LDA predicts that neutral Cu_Si in Ag2CuSiS4 (I-4) (32-site supercell, all Δμ = 0 relative to the elemental phases) (remark: doubtful: it includes the strain energy of another functional's geometry) has a ΔE_f of 2.42 eV.

LDA gives neutral v_O in Ir2InO6 (P-31m) (27-site supercell, all Δμ = 0 relative to the elemental phases) (remark: doubtful: it includes the strain energy of another functional's geometry) a ΔE_f of 3.42 eV.

PBEsol predicts that neutral v_In in CaAuAgIn (F-43m) (32-site supercell, all Δμ = 0 relative to the elemental phases) (remark: doubtful) has a ΔE_f of 1.69 eV.

N12 gives a neutral Au vacancy (next to 8 Au, 2 Ga and 2 Zn) in Au6ZnGa (C2/m) (32-atom cell, from the pure elements) (remark: doubtful: it includes the strain energy of another functional's geometry) a ΔE_f of 0.60 eV.

HSE06 predicts that neutral v_Sr in SrZnC2N4 (P21/m) (32-site supercell, all Δμ = 0 relative to the elemental phases) (remark: doubtful: it includes the strain energy of another functional's geometry) has a ΔE_f of 8.80 eV.

r2SCAN gives neutral Ir_Y in Y2IrNi (P4/mmm) (32-site supercell, all Δμ = 0 relative to the elemental phases) a ΔE_f of 2.58 eV.

MS-PBEl predicts that neutral v_Pd in PdGaO2 (P63/mmc) (32-site supercell, all Δμ = 0 relative to the elemental phases) (remark: doubtful: it includes the strain energy of another functional's geometry) has a ΔE_f of 1.35 eV.

PBEsol predicts that a neutral Al vacancy in Ca2PtAl3 (P63/mmc) (36-atom cell, from the pure elements) has a ΔE_f of 1.72 eV.